First-principles data

GaMnPtRh in F-43m | PET-OMat-S (machine-learned potential) | enthalpy of formation: -0.52 eV atom⁻¹
MgS2Sn in P3m1 | BEEF-vdW | average volume per atom: 25.7 Å³ per atom